Simulation summary

When an O atom (bonded to 2 Ga and 1 Zn; 3.87 Å from the defect) at an O vacancy holding one H (charge -1; as H on metal; the missing O was bonded to 1 Ga and 2 Zn; nearest metals Zn at 1.6 Å, Ga at 1.7 Å, Zn at 2.1 Å, Zn at 2.8 Å and Zn at 3.7 Å) in a-InGaZnO4 (low density, 5.24 g/cc) is calculated with r²SCAN (remark: not checked against measurements; a learned potential made the glass; it may ionize in a larger cell; metals trap two of the electrons, and in HSE06 such forms are almost never as stable as charge +1; without the cell's charged background, about 0.2 eV higher per unit of positive charge; with the core hole its sign may differ), the O 1s XPS binding energy shift (initial-state approximation) referenced to the mean of all O sites in the defect-free film is 0.07 eV and the defect-induced initial-state shift in the O 1s binding energy of the same atom is -0.11 eV. When gaseous NbOCl (name: chlorooxoniobium) is calculated with ωB97M-V without VV10//ωB97X-D3(BJ), the μ is 4.53 D. When a substitutional P impurity at the In site in indium arsenide (in the q = +2 charge state) is calculated with GGA-PBEsol, the P-As bond length (4 nearest As atoms) is 2.40 Å. We ran rev-vdW-DF2 on the reaction (Cp)* → CHCHCHCHCH* on Si-terminated C49-TiSi2(021) (axes a < c < b) and found that its dTS(C–C) of the breaking bond is 2.21 Å, its magnitude of the TS imaginary frequency with the slab atoms held fixed is 283 cm^-1, its q_Bader(ads) at the TS is -2.12 e and its ZPE(TS) − ZPE(reactant state) is -0.13 eV. We ran transition-state theory on RPBE//r2SCAN+rVV10 on the etch step (*Si)2GeCl2 → the surface without it + GeCl2(g) (GeCl2 leaving; once the site has reacted with 1 Cl2; Ge in place of the reacting Si atom) on Si(100) 2×1 with both atoms of every dimer bearing one Cl (in-plane supercell area: 1.18 nm2) (remark: r2SCAN+rVV10 missed its lab check on barriers; includes the strain of a crowded layer) and found that its log10 of the rate constant of the barrier-crossing step at 25 °C, with k in s⁻¹ is 1.2, its log10 of the rate constant of the barrier-crossing step at 250 °C, with k in s⁻¹ is 6.3 and its log10 of the rate constant of the barrier-crossing step at 600 °C, with k in s⁻¹ is 9.1. We ran r2SCAN-D4//ωB97X-D3(BJ) on gaseous Hf(OiPr)⁺ (singlet, cation of: isopropoxohafnium) and found that its ΔE(singlet → triplet) excluding zero-point energy is 0.24 eV. We ran rev-vdW-DF2 on the Ti(NH3)* ⟶ Ti* + NH3* dissociation on the mixed N/Ti-terminated (100) facet of TiN (remark: this method puts whole depositions too far uphill) and found that its ΔrE for separately adsorbed species is 0.24 eV. We ran GGA-PBEsol on Y-doped anatase TiO2 with 1 Y on the Ti sublattice and 1 H at interstitial sites per 16 f.u. (most stable configuration found, fully relaxed, Pm symmetry, ideal anatase axes, a ≤ b) (remark: not checked against measurements) and found that its unit-cell edge length a is 3.790 Å, its length of lattice vector b is 3.795 Å, its lattice parameter c is 9.735 Å, its V/f.u. is 35.01 Å3 and its max. cell-angle deviation from 90° is 0.4 °. We ran PBEsol ΔSCF on r2SCAN geometries on Pt on Hf's site in HfZrO4 (Pc) (polar orthorhombic phase, Hf and Zr in alternate (001) planes, charge 0, atom: O with 1 Pt at 2.00 Å and 2 Zr at 2.04 to 2.21 Å, 2.0 Å from the defect) (remark: such values missed their lab check) and found that its O 1s core-level shift relative to the same site in the perfect crystal is 0.48 eV and its O 1s core-level binding energy shift relative to the average over O sites in the perfect crystal is 0.26 eV. When the reaction Mo(acac)* → Mo* + acac* on Mo(110) (acac: acetylacetonate) is calculated with rev-vdW-DF2 (remark: this method puts whole depositions too far uphill), the ΔrE for separately adsorbed species is -0.16 eV. When the reaction of adsorbed H2O with adsorbed O to give 2 adsorbed OH on Ru(10-11) is calculated with r2SCAN+rVV10//rev-vdW-DF2 (remark: the same calculation in rev-vdW-DF2 missed its lab check), the activation energy relative to the separately adsorbed reactants is 0.35 eV. We ran r2SCAN on HSE06 geometries on a complex of a H interstitial defect and a H interstitial defect in 4H-silicon carbide (P6_3mc) (4H polytype, charge -1, spin 1/2, about C1 symmetry, nucleus: Si with 1 H at 1.81 Å and 4 C at 1.89 to 1.94 Å, 3.88 Å from the atom with the most spin) (remark: this charge is never the stable one; the isotropic part lacks core polarization) and found that its ²⁹Si isotropic hyperfine coupling constant is -69.8 MHz and its anisotropic part b of the silicon-29 hyperfine interaction (where A∥ = a + 2b) is -4.64 MHz. We ran r2SCAN+rVV10//rev-vdW-DF2 on the reaction Al(C2H5)2(acac)* → Al(C2H5)(acac)* + C2H5* on Al/Ni-terminated NiAl(110) (acac: acetylacetonate) (remark: the same calculation in rev-vdW-DF2 missed its lab check) and found that its activation energy (Ea) relative to the adsorbed reactant state is 0.73 eV and its transition-state energy referenced to the vapour-phase reactant is -0.60 eV. When a substitutional Cd impurity at the Si site in low quartz (silica) (total magnetization (μB): 4 for q = +2, 3 for q = +1, metastable minimum for q = +1) is calculated with r²SCAN (remark: the same atoms are lower as another defect; the spin is unsure; one charge would lose its carrier to a band; from an extrapolated curve; such barriers missed their lab check, and real ones can be far lower), the Marcus barrier for hole capture in charge state +1 is 0.64 eV. When interstitial H in amorphous In-Zn oxide (In:Zn = 1:2) (156-atom sample no. 7, Fermi level at the conduction band minimum, against ½H2) is calculated with HSE06 (relaxed in HSE06) (remark: a learned potential made the glass; the activation energy is too high, to judge by measurements; a lower path may be missing), the E_f + Em (lowest formation energy, long-range migration barrier), q = +1 is 0.09 eV. When an O atom (neighbours Ga at 1.83 Å (which has 4 O), Ga at 1.89 Å (3 O), Ga at 1.92 Å (5 O); 3.07 Å from the defect) at an O vacancy (charge +1; the missing O was bonded to 1 In and 3 Ga; nearest metals Ga at 1.8 Å, Ga at 1.8 Å, Ga at 2.3 Å, In at 2.8 Å and Ga at 3.1 Å) in a-In-Ga-O (cation ratio In:Ga = 1:2) is calculated with HSE06 on r2SCAN geometries (remark: a learned potential made the glass; this form is never the stable one in HSE06), the Ns↑ − Ns↓ in the atom's PAW sphere is 0.005 electrons and the p component of the local spin magnetization in the PAW sphere is 0.042 electrons. We ran RPBE//rev-vdW-DF2 on bond cleavage in TaNBr4* yielding TaNBr3* + Br* on ε-TaN(10-11) terminated by N atoms (remark: this method puts whole depositions too far uphill) and found that its ΔrE for separately adsorbed species is -1.46 eV. We ran ωB97M-V/SMD//B3LYP-D4 with 12 explicit outer waters plus a DLPNO-CCSD(T) correction found without them on H⁺ release from [ZrF(OH)(H2O)6]²⁺ yielding [ZrF(OH)2(H2O)4]⁺ + H2O in water (remark: the same calculation in ωB97M-V/SMD missed its lab check; the method's mean absolute error on like measurements is 1.9 log units) and found that its pKa (25 °C) is 4.0. When rock salt AlN with Zn on 8.33% of the cation sites and Hf on 8.33% of the cation sites (stress-free, one quasi-random Al40Zn4Hf4N48 cell) is calculated with r²SCAN (remark: not checked against measurements), the unit-cell edge length a is 4.126 Å. We ran ωB97X-D3(BJ) on gaseous SeMe(vinyl)⁺ (doublet, cation of: methyl(vinyl)selenium) and found that its shortest center-to-ligand Se-C distance is 1.832 Å, its longest Se–C distance from the central atom to a ligand is 1.924 Å and its θ_C-Se-C is 101 °. We ran LAK on r2SCAN geometries on an In atom (bonded to 5 O; 2.53 Å from the defect) at an O vacancy holding one H (charge -1; as H on metal; the missing O was bonded to 3 In and 1 Zn; nearest metals Zn at 1.8 Å, In at 1.8 Å, In at 2.2 Å, Zn at 2.9 Å and In at 3.2 Å) in a-In-Zn-O (cation ratio In:Zn = 2:1) (remark: such values missed their lab check, which had only other elements; a learned potential made the glass; it may ionize in a larger cell; metals trap two of the electrons, and in HSE06 such forms are almost never as stable as charge +1; the sign means little, as η is near 1) and found that its C_Q (e²qQ/h) of ¹¹⁵In is 69 MHz. We ran transition-state theory on r2SCAN+rVV10 on the reaction O-H* + GaMe3 → O-GaMe2* + CH4 (GaMe3 = trimethylgallium) at a full inhibitor layer of aniline (bound by aniline + OH* → C6H6N* + H2O; 4.5 per nm²), less one molecule per cell, on amorphous Al2O3 with 7.2 OH per nm² (1.11 nm² cell, gas at 10 Pa) (remark: not checked against measurements; a higher saddle may lie on the way; one patch of a glass that a learned potential made; the slab has a lower form; with estimated vibrations) and found that its Arrhenius activation energy Ea with the adsorbed state as initial state, T = 250 °C is 1.18 eV, its log10(ν / s⁻¹) of the reaction out of the adsorbed state at 250 °C is 8.6, its log10[k(250 °C)/s⁻¹] for the adsorbed precursor state reacting is -2.8, its log10 of the backward rate constant (s⁻¹) at 250 °C is -3.9 and its log10 of the reactive sticking probability at 250 °C is -10.9. When an In atom (bonded to 5 O; 3.82 Å from the defect) at interstitial H (charge +1; as a hydroxyl; nearest metals Ga at 2.4 Å, Zn at 2.5 Å, Zn at 2.6 Å, Zn at 3.1 Å and Ga at 3.2 Å) in amorphous oxide with a metal composition of In:Ga:Zn = 5:1:3 is calculated with r²SCAN (remark: such values missed their lab check, which had only other elements; a learned potential made the glass; includes a lasting rearrangement of the glass; the sign means little, as η is near 1), the C_Q (e²qQ/h) of ¹¹⁵In is 143 MHz and the quadrupolar asymmetry parameter ηQ is 0.91. We ran r2SCAN with semicore states on an O atom (bonded to 1 In and 3 Zn at 1.97 to 2.17 Å) in a-In-Zn-O (cation ratio In:Zn = 1:5) (quenched structure 2, no defects) (remark: such values missed their lab check; a learned potential made the glass; the sign means little, as η is near 1) and found that its ¹⁷O QCC (C_Q) is -3.63 MHz.